Crystal, Case, Functional, Ge-H Wiberg bond order (bond to the leaving group), Intrinsic atomic orbital charge on the central Ge [e], Intrinsic atomic orbital charge on the leaving H [e]
second transition state in the aqueous cleavage of the Ge-H bond of GeH2(SiH3)-H (a cluster model of SiGe) by NH2O⁻, "3 further explicit waters, etchant at 1 mol/L, associative path; at this point: Ge-H breaks and H transfer", ωB97M-V/SMD//B3LYP-D4, 0.18, 0.56, -0.29